Relaxed structures from a DFT study of interstitial O near the interface of Al2O3 on Al0.25Ga0.75N(0001)

They can include metastable forms and reference structures, such as a clean host or a free molecule. Learned potentials proposed many of the starting structures, and made any amorphous part.

A periodic cell (Al142Ga112H8N150O159, charge -2), relaxed in HSE06:
571
Lattice="11.037 11.47 0 -11.92 11.47 0 -0.3357 -0.4538 23.5157" pbc="T T T"
N -8.432 12.358 0.016
N 3.048 12.358 0.024
N 2.528 3.999 0.118
N -0.529 4.797 0.106
N -3.639 5.495 0.076
N 0.8 10.095 0.068
N -6.341 14.649 0.05
N 5.133 14.649 0.052
N 2.086 15.47 0.126
N -0.971 16.268 0.112
N -4.079 16.967 0.068
N 0.361 21.566 0.063
N 0.355 1.685 0.2
N 4.712 6.292 0.192
N -4.559 8.593 0.192
N 6.922 8.598 0.19
N -7.531 9.333 0.247
N -0.086 13.154 0.207
N -3.199 13.869 0.153
N 8.279 13.87 0.157
N 4.267 17.763 0.209
N 1.735 7.084 0.277
N -1.44 7.847 0.319
N 3.951 9.333 0.26
N -2.364 10.924 0.327
N 9.113 10.925 0.327
N -5.386 11.634 0.319
N 6.091 11.635 0.325
N 1.292 18.555 0.283
N -1.88 19.318 0.325
Ga -1.004 3.011 0.747
Al -6.748 12.933 0.726
Al 4.729 12.929 0.735
Ga 1.739 13.65 0.729
Ga -9.738 13.651 0.722
Ga -1.448 14.479 0.75
Ga -4.576 15.19 0.686
Ga 6.904 15.189 0.693
Ga 1.22 5.256 0.797
Ga -1.907 6.004 0.803
Ga -4.943 6.766 0.784
Al 3.488 7.573 0.84
Ga 0.353 8.353 0.849
Ga -8.912 10.627 0.756
Ga 2.565 10.623 0.763
Ga -0.524 11.34 0.811
Ga -7.599 15.936 0.759
Ga 3.875 15.937 0.771
Ga 0.776 16.727 0.805
Ga -2.352 17.472 0.804
Ga -5.386 18.235 0.776
Al 3.044 19.049 0.846
Ga -0.965 22.812 0.806
Ga -2.812 9.095 0.897
Ga 8.665 9.095 0.898
Al -5.816 9.838 0.861
Al 5.665 9.836 0.869
Al -3.639 12.19 0.881
Al 7.839 12.189 0.883
Ga -0.088 19.827 0.851
N -0.972 2.97 2.699
N 4.309 4.491 2.72
N 1.231 5.303 2.75
N -4.963 6.8 2.738
N 6.515 6.797 2.731
N 3.392 7.559 2.727
N -5.825 9.891 2.747
N -8.933 10.667 2.717
N 2.545 10.666 2.724
N 10.94 11.368 2.747
N -6.755 12.862 2.67
N 4.722 12.862 2.678
N -9.774 13.636 2.695
N 1.706 13.638 2.704
N -1.411 14.44 2.705
N -4.527 15.196 2.686
N 6.948 15.196 2.691
N 3.867 15.961 2.73
N 2.951 19.032 2.733
N -1.874 6.015 2.758
N 0.386 8.307 2.79
N -2.759 9.09 2.814
N 8.717 9.088 2.814
N 5.653 9.888 2.752
N -0.536 11.37 2.754
N -3.684 12.152 2.759
N 7.791 12.15 2.76
N 0.791 16.772 2.758
N -2.315 17.483 2.76
N -0.055 19.777 2.792
Ga 0.356 1.696 3.347
Ga 2.543 3.975 3.337
Ga 4.745 6.282 3.35
Ga -7.616 9.368 3.348
Al 6.053 11.649 3.342
Al -5.425 11.654 3.338
Al -8.482 12.399 3.332
Al 2.994 12.397 3.341
Ga -6.288 14.664 3.315
Ga 5.189 14.662 3.323
Ga 2.1 15.445 3.347
Ga -0.537 4.747 3.374
Ga -3.653 5.504 3.357
Al 1.677 7.044 3.369
Ga -1.415 7.805 3.383
Ga -4.532 8.58 3.406
Ga 6.946 8.573 3.408
Ga 3.86 9.36 3.351
Ga 0.803 10.112 3.401
Ga -2.322 10.889 3.395
Ga 9.155 10.886 3.391
Ga -0.084 13.167 3.356
Ga -3.193 13.946 3.355
Ga 8.285 13.944 3.352
Ga -0.979 16.217 3.38
Ga -4.097 16.972 3.358
Ga 4.304 17.754 3.354
Al 1.234 18.515 3.374
Ga -1.859 19.274 3.383
Ga 0.362 21.585 3.395
N -5.405 11.649 5.237
N 6.07 11.639 5.241
N -8.518 12.361 5.244
N 0.297 1.714 5.298
N -2.709 2.47 5.308
N 2.534 3.969 5.283
N -0.564 4.701 5.327
N -3.677 5.543 5.309
N -6.69 6.313 5.31
N 4.785 6.312 5.301
N 1.658 7.033 5.264
N -1.448 7.835 5.332
N -7.644 9.385 5.297
N 3.83 9.377 5.3
N -10.66 10.123 5.338
N 0.82 10.119 5.345
N -2.312 10.835 5.346
N 9.161 10.829 5.34
N 2.956 12.36 5.257
N -0.134 13.189 5.312
N -3.143 13.943 5.313
N -6.28 14.681 5.27
N 5.194 14.68 5.279
N 2.096 15.443 5.298
N -1 16.174 5.338
N -4.117 17.01 5.309
N 1.218 18.502 5.272
N -1.893 19.303 5.332
N -4.497 8.562 5.356
N 6.979 8.553 5.355
Ga 2.086 2.181 5.928
Al -0.985 2.953 5.938
Ga -4.072 3.732 5.916
Ga 4.311 4.503 5.885
Ga 1.212 5.251 5.938
Ga -1.88 6.022 5.922
Al -4.954 6.807 5.914
Al 6.517 6.796 5.917
Ga -8.055 7.581 5.916
Ga 3.419 7.57 5.928
Ga 0.345 8.317 5.947
Al -2.749 9.081 5.934
Al 8.722 9.077 5.935
Ga -5.852 9.873 5.918
Ga 5.622 9.856 5.921
Al -8.934 10.63 5.923
Al 2.546 10.621 5.93
Ga -3.643 12.148 5.928
Ga 7.835 12.142 5.923
Ga -6.75 12.902 5.904
Ga 4.728 12.892 5.902
Ga 1.65 13.657 5.946
Al -1.422 14.425 5.947
Ga -4.515 15.201 5.925
Ga 3.872 15.975 5.892
Ga -2.326 17.491 5.926
Ga -0.102 19.794 5.936
Ga -0.102 -0.088 5.956
Ga -0.534 11.383 5.963
Ga 0.774 16.721 5.95
N -0.998 2.894 7.841
N 4.254 4.49 7.808
N -4.951 6.811 7.801
N 6.518 6.79 7.799
N -2.732 9.093 7.827
N 8.737 9.087 7.827
N -8.92 10.604 7.82
N 2.563 10.596 7.83
N 3.823 15.965 7.831
N -0.078 -0.067 7.906
N 2.037 2.199 7.887
N -4.052 3.701 7.865
N 1.232 5.223 7.892
N -1.869 6.007 7.857
N -8.05 7.622 7.865
N 3.419 7.606 7.876
N 0.347 8.302 7.895
N -5.899 9.887 7.862
N 5.572 9.859 7.863
N -0.498 11.413 7.916
N -3.643 12.171 7.882
N 7.829 12.164 7.877
N -6.765 12.922 7.852
N 4.713 12.909 7.85
N 1.617 13.693 7.921
N -1.42 14.372 7.854
N -4.487 15.166 7.871
N 0.805 16.693 7.923
N -2.309 17.476 7.865
N -0.101 19.78 7.881
Al -2.746 2.44 8.448
Al 2.548 3.955 8.446
Ga -6.725 6.299 8.419
Ga 4.742 6.274 8.449
Ga -4.528 8.629 8.449
Ga 5.178 14.7 8.438
Al 0.308 1.674 8.522
Ga -0.573 4.71 8.506
Ga -3.641 5.525 8.472
Ga 1.672 7.023 8.539
Ga -1.426 7.784 8.511
Ga 6.945 8.593 8.46
Al -7.626 9.381 8.469
Al 3.846 9.355 8.487
Ga -10.681 10.093 8.533
Ga 0.806 10.081 8.544
Ga -2.286 10.882 8.494
Ga 9.179 10.872 8.507
Ga 6.049 11.642 8.502
Ga -5.429 11.674 8.524
Ga -8.528 12.393 8.505
Ga 2.952 12.38 8.511
Al -0.112 13.153 8.54
Al -3.174 13.914 8.459
Ga -6.314 14.723 8.46
Al 2.126 15.437 8.478
Ga -1.019 16.186 8.509
Ga -4.091 16.99 8.484
Ga 1.233 18.523 8.505
Ga -1.873 19.26 8.508
N -2.74 2.453 10.326
N 2.598 3.917 10.291
N -6.714 6.279 10.338
N 4.756 6.275 10.349
N -3.12 13.924 10.331
N -0.625 4.674 10.448
N -3.676 5.543 10.42
N -4.558 8.72 10.382
N 6.925 8.67 10.379
N -7.632 9.416 10.356
N 3.84 9.396 10.38
N -2.255 10.876 10.428
N 5.15 14.736 10.373
N -6.315 14.775 10.376
N 2.208 15.448 10.387
N -4.099 16.999 10.428
N 0.254 1.649 10.469
N 1.682 6.991 10.514
N -1.428 7.752 10.455
N -10.642 10.042 10.49
N 0.848 10.032 10.508
N 9.194 10.869 10.451
N -5.47 11.704 10.491
N 6.005 11.654 10.456
N -8.551 12.362 10.478
N 2.928 12.353 10.479
N -0.124 13.145 10.488
N -1.04 16.168 10.482
N 1.25 18.497 10.472
N -1.864 19.229 10.45
Ga -4.084 3.719 10.907
Ga -4.506 15.18 10.922
Ga 0.794 16.672 10.892
Ga 2.034 2.214 10.977
Al -1.061 2.918 11.013
Ga 1.275 5.135 10.972
Ga -4.979 6.881 10.962
Ga -7.988 7.607 10.97
Ga 3.489 7.566 11.024
Ga -2.736 9.109 10.992
Ga 8.721 9.091 11.011
Al -5.913 9.937 11.032
Al 5.585 9.878 11.003
Ga -6.814 13.044 11.04
Ga 4.687 12.97 11.022
Al -1.446 14.396 11.034
Al 3.936 16.032 10.987
Ga 6.476 6.799 11.052
Al -8.936 10.602 11.106
Al 2.553 10.588 11.118
Ga 7.819 12.142 11.057
Ga -3.629 12.156 11.07
Ga 1.654 13.693 11.059
Ga -0.108 19.727 11.138
Al 4.411 4.615 11.194
Ga -1.927 5.991 11.178
Ga 0.335 8.233 11.155
Ga -11.998 11.269 11.201
Ga -0.501 11.278 11.179
Ga -2.387 17.488 11.18
O 3.223 4.789 12.572
H -3.5 12.064 12.602
H 7.813 12.177 12.597
O 0.706 4.996 12.734
O -4.895 7.38 12.722
O 6.651 7.486 12.73
O 5.315 9.931 12.74
O -4.364 14.646 12.714
O 6.878 14.866 12.743
O -6.346 16.446 12.71
O 0.745 16.464 12.727
O -1.168 2.903 12.846
O -7.617 7.484 12.772
O 3.934 7.457 12.799
O -2.423 8.995 12.817
O -6.232 9.939 12.755
O 4.324 13.482 12.845
O -7.182 13.816 12.812
O 4.275 16.224 12.756
O -2.815 20.448 12.828
O 1.809 2.485 12.936
O -8.942 10.757 12.87
O 2.584 10.809 12.914
O -1.413 14.427 12.872
O -2.488 6.148 13.013
O -0.245 10.755 12.997
O 1.483 13.894 12.991
O -2.912 17.607 13.014
O -0.198 19.334 13.023
O -0.694 22.219 13.007
O 0.212 7.919 13.057
Al -8.598 14.717 13.431
Al 0.395 3.462 13.609
Al -3.339 7.688 13.554
Al 5.256 14.859 13.628
Al -5.929 14.966 13.562
Al -3.741 19.164 13.585
Al -6.176 8.34 13.693
Al 5.299 8.284 13.713
Al 0.148 15.02 13.665
Al -2.779 2.863 13.785
Al 4.076 5.892 13.767
Al 0.802 6.395 13.807
Al 4.164 10.747 13.845
Al -3.001 14.288 13.77
Al 3.554 17.524 13.792
Al 0.409 17.853 13.781
Al -0.914 9.221 13.932
Al -7.469 10.768 13.956
Al 2.925 13.605 13.985
Al -1.322 20.684 13.955
Al -10.271 11.113 14.23
Al 1.144 11.159 14.195
O 8.265 12.75 14.635
O -0.79 16.864 14.615
O 2.354 6.228 14.669
O -6.368 11.942 14.742
O -3.193 12.762 14.661
O 1.975 17.64 14.659
O -0.408 5.63 14.8
Al -2.176 5.768 14.802
O -4.53 8.573 14.759
O 6.981 8.591 14.795
O 5.115 11.886 14.83
O -7.723 15.5 14.786
Al -2.575 17.198 14.788
O -6.369 6.76 14.911
O 5.101 6.821 14.925
O -7.198 9.275 14.9
O 4.228 9.333 14.884
O 3.752 14.963 14.86
O -1.991 7.669 15.015
O 2.677 12.15 15.007
O -2.327 19.083 15.005
O 0.497 0.81 15.064
O -2.421 4.001 15.051
O 0.749 9.675 15.146
O -1.991 10.208 15.124
O 9.479 10.21 15.133
O 0.016 12.288 15.079
O -5.224 14.429 15.117
O 6.316 14.386 15.067
O -2.857 15.439 15.054
O 0.223 21.044 15.095
O -8.756 11.57 15.168
Al 9.77 11.923 15.234
O 0.708 3.405 15.347
Al -1.732 11.915 15.293
Al 6.626 12.546 15.447
Al -4.889 12.579 15.42
O 0.424 14.836 15.409
O -4.371 17.341 15.545
O -3.964 5.86 15.563
Al -3.472 9.545 15.829
Al 8.019 9.557 15.87
Al -4.991 7.249 16.004
Al 6.499 7.246 15.997
Al -3.952 4.151 16.199
Al -4.39 15.636 16.197
Al -7.438 12.18 16.281
Al -0.554 16.223 16.332
Al -0.158 4.797 16.37
Al 2.323 6.345 16.425
O -4.208 11.018 16.392
O 7.273 11.023 16.432
Al 4.089 12.22 16.366
Al 1.929 17.822 16.427
Al 0.555 1.965 16.521
Al -7.522 15.429 16.544
Al -7.447 9.041 16.581
Al 4.02 9.018 16.561
Al 0.126 13.414 16.57
Al 3.922 15.323 16.599
O -8.968 8.106 16.739
O -1.146 1.293 16.762
O 2.494 8.103 16.767
Al 0.987 9.13 16.791
O -1.576 12.746 16.813
O -2.156 17.171 16.84
Al 0.545 20.585 16.753
O -1.777 5.737 16.915
Al -1.884 7.509 16.939
O 0.328 17.589 16.913
Al -2.279 18.951 16.917
O -3.53 8.214 17.019
O -5.79 12.798 17.02
O 5.722 12.825 17.043
O -8.11 13.795 16.973
O -3.918 19.667 17.02
O 0.782 6.054 17.092
O 3.379 13.731 17.148
O -6.189 7.918 17.237
O 5.315 7.961 17.24
O -5.953 15.931 17.249
O 5.5 15.868 17.243
O 3.308 5.162 17.318
O -0.671 8.772 17.318
O 3.967 10.66 17.314
O 2.847 16.584 17.297
O -1.104 20.239 17.319
O -7.434 10.645 17.357
O -0.209 3.419 17.557
O -0.639 14.888 17.558
O -2.977 3.698 17.682
O -3.409 15.182 17.677
Al -1.839 2.388 17.945
Al -4.771 11.757 17.911
Al 6.731 11.778 17.944
O -10.372 12.826 17.959
O 1.076 12.816 18.031
Al -2.306 13.853 17.959
O -9.906 9.817 18.346
O 1.575 9.824 18.377
Al -2.408 5.249 18.593
O -3.435 12.57 18.633
Al -2.826 16.724 18.572
O 8.07 12.582 18.652
Al -8.68 13.712 18.674
Al 2.817 13.704 18.821
O -1.752 7.176 18.937
O -2.187 18.578 18.887
Al -6.416 7.585 18.959
Al 5.073 7.593 18.953
Al -1.199 9.189 19.007
Al -1.621 20.701 18.976
O -5.548 10.731 19.127
O 5.917 10.724 19.104
Al -10.372 11.406 19.075
Al 1.077 11.39 19.12
Al -6.027 16.026 19.059
Al 5.444 16.013 19.058
O 2.111 3.597 19.188
Al 2.935 5.229 19.227
O -2.785 10.025 19.242
O 8.707 10.033 19.25
Al -7.369 10.592 19.216
Al 4.095 10.579 19.218
O -0.631 10.921 19.197
O 1.667 15.071 19.227
Al 2.484 16.698 19.249
O -1.054 22.418 19.165
Al 0.287 3.383 19.329
O 4.664 5.934 19.344
O -7.732 8.739 19.294
O 3.755 8.747 19.288
Al -0.162 14.827 19.34
O 4.208 17.389 19.323
O 1.72 6.582 19.439
O -8.518 12.025 19.438
O 1.252 18.047 19.376
O -0.9 2.068 19.482
O -0.844 4.852 19.524
Al 1.962 8.38 19.543
O 2.964 12.001 19.488
O -1.372 13.534 19.489
O -7.143 14.664 19.487
O 4.344 14.664 19.544
O -1.267 16.309 19.523
Al 1.507 19.855 19.521
O -3.96 5.119 19.592
Al -2.083 11.854 19.558
Al 9.423 11.875 19.572
O -4.381 16.591 19.587
Al -0.155 6.585 19.686
Al -4.363 9.606 19.731
Al 7.121 9.612 19.726
Al -0.615 18.051 19.697
O -4.989 8.018 19.82
O 6.498 8.026 19.819
O 0.146 8.447 19.976
O -0.317 19.915 19.959
O -10.328 11.135 21.008
O 1.143 11.138 21.033
O 0.556 3.535 21.212
O 3.056 5.02 21.173
O 3.997 10.545 21.206
O -7.498 10.55 21.188
O -5.213 13.477 21.218
O 6.27 13.478 21.232
O 0.104 14.986 21.227
O 2.596 16.512 21.185
O -9.432 8.6 21.348
O -2.641 11.999 21.29
O 8.856 12.008 21.297
O 2.061 8.615 21.365
O -8.501 13.674 21.449
O 2.963 13.676 21.442
Al -6.71 14.323 21.377
Al 4.778 14.327 21.425
O -6.128 16.137 21.413
O 5.343 16.148 21.44
O -2.548 3.769 21.482
Al -3.897 5.042 21.53
O -0.649 6.296 21.463
O -4.243 9.668 21.507
O 7.236 9.681 21.501
Al -8.738 11.86 21.543
O -2.989 15.235 21.483
Al -4.333 16.513 21.514
O -1.098 17.764 21.464
O -3.466 6.837 21.616
O -6.659 7.559 21.608
O 4.828 7.564 21.61
O -1.456 9.199 21.625
Al 0.48 9.523 21.631
Al 2.745 11.848 21.554
O -3.904 18.314 21.613
O -1.893 20.673 21.631
Al 0.038 20.999 21.625
Al 2.247 3.55 21.748
Al -0.883 4.475 21.694
Al -1.329 15.937 21.7
Al 4.471 5.812 21.831
Al -4.857 7.99 21.76
Al 6.626 7.998 21.758
Al -3.598 13.508 21.77
Al 7.887 13.513 21.778
Al 1.795 15.026 21.756
Al -7.808 8.933 21.89
Al 3.683 8.934 21.909
Al 4.02 17.285 21.856
Al -1.849 7.458 22.003
Al -2.733 10.395 22.021
Al 8.748 10.399 22.022
Al -2.292 18.933 22.013
H 0.013 1.209 22.696
H -0.426 12.677 22.703
H 1.365 6.654 22.774
H -5.693 11.161 22.811
H 5.78 11.159 22.817
H 0.924 18.124 22.78
